Computed values

Calculations on near-interface oxygen vacancy in a-SiO2/a-InGaZnO4, structural model 2 (1.7 Å from interface 1 in a-SiO2, coordinated by 2 Si) with DFT (r2SCAN) (remark: one site in one model; includes a wider rearrangement of the stack; not converged with the cell's size; the same calculation in HSE06 missed its lab check) yield a thermodynamic charge-state transition energy (+2/0) measured from the valence band top of amorphous InGaZnO4 of 1.39 eV.